| crystal | symmetry | system | functional | remark | result |
|---|---|---|---|---|---|
| beryllium zinc telluride BeZn3Te4 | P3m1, trigonal | - | DFT (PBEsol) | - | unit-cell edge length a 4.199 Å; lattice parameter c 13.87 Å; density 5.608 g/cm³; average nearest-neighbor distance 2.554 Å |
| BiSbSe3 | - | 2D form | HSE06@PBE | doubtful | E_vac − E_CBM 4.87 eV |
| ordered Hf0.5Ti0.5I4 | P2, monoclinic | +1% uniaxial strain along [010], other dimensions held | PBE+D3(BJ) | - | calculated minimum direct energy gap 1.101 eV |
| Ga2SeTe3Tl2 | Pma2, orthorhombic | - | SCAN | doubtful: it includes the strain energy of another functional's geometry | energy per atom referenced to the Fmm2 atomic arrangement 0.677 meV per atom |